crystal	symmetry	case	functional	result	expt.
CsAsTeO6	P312	-	r2SCAN+rVV10	shear modulus 31 GPa; E 82 GPa	-
KBH4S4	Cc	-	DFT (r2SCAN)	mean atomic volume 20 Å³/atom	-
NiCoPt2O6	R3	-	hybrid DFT (HSE06)	calculated band gap 3.5 eV	-
U4Os7Si6	Im-3m	-	DFT (PBE)	net magnetic moment μ 0.1 μ_B/atom	-
Gd2PdN2	I4/mmm	-	DFT (PBE)	formation energy per atom -1.3 eV per atom	-
TlLaSe2	R-3m	-	hybrid DFT (HSE06)	calculated band gap 2.1 eV	-
Ag2CuAsS4	Pmn2_1	-	DFT (r2SCAN)	calculated band gap 0.5 eV	-
Sc2Ir5BeB2	P4/mbm	-	DFT (PBE)	formation energy per atom -0.8 eV per atom	-
TaReGe	Ima2	compare: mixture	PBE against the same mixture	formation energy from competing phases (GGA-PBE) 106 meV atom⁻¹	-
LiNi2Si	Fm-3m	-	anisotropic Eliashberg theory in r2SCAN	superconducting transition temperature from anisotropic Eliashberg theory with the r2SCAN functional 0.0 K	-
Cs3LaF6	Fm-3m	-	hybrid DFT (HSE06)	calculated band gap 7.1 eV	-
ZnTe	P6_422	-	DFT (r2SCAN)	formation energy per atom -0.4 eV per atom	ZnTe (zincblende (B3), F-43m): formation enthalpy = -120 kJ/mol (298 K)
Cs4CrS5	Cc	-	DFT (PBE)	maximum local magnetic moment 1.63 μB; μ_0M_s 0.06 T; magnetic energy difference ΔE = E_other − EFM (lowest-energy other order) 0.0 meV per magnetic atom	-
GdCuSi	P-6m2	-	DFT (r2SCAN)	density 7.16 g cm⁻³; formation energy with respect to competing phases 14 meV atom⁻¹; crystal binding energy relative to isolated atoms 4.86 eV per atom; N(EF) 0.41 per eV per atom	-
RbCdAs	P-6m2	-	HSE06 with spin-orbit coupling	calculated band gap 0.3 eV	-
RhPtZn2	Fm-3m	-	DFT (r2SCAN)	mean atomic volume 14 Å³/atom	-